HSE gives interstitial carbon near the interface between amorphous SiO<sub>2</sub> and the underlying amorphous InGaZnO<sub>4</sub> (a-InGaZnO<sub>4</sub>, 1.4 Å from interface 2, bonding 1 Ga + 2 O (charge +2) / 2 O + 1 Zn (charge 0)) (remark: one site in one model; one charge is only metastable; the glass itself may hold the carrier; includes a wider rearrangement of the stack; not converged with the cell's size; this method missed its lab check) a (+2/+1) charge transition level above the VBM of amorphous InGaZnO<sub>4</sub> of 3.11 eV, a (+2/+1) charge transition level below the CBM of amorphous InGaZnO<sub>4</sub> of -0.48 eV, a (+2/+1) charge transition level above the VBM of amorphous SiO<sub>2</sub> of 4.27 eV and a (+2/+1) charge transition level below the CBM of amorphous SiO<sub>2</sub> of 3.20 eV.